Simulation summary

We ran HSE06 on Li3AuO3 in C2/m and found that its calculated band gap is 3.77 eV.

We ran r²SCAN+rVV10 on Th2GeSiF16 in Pm and found that its net magnetic moment is 0.00 μB per atom.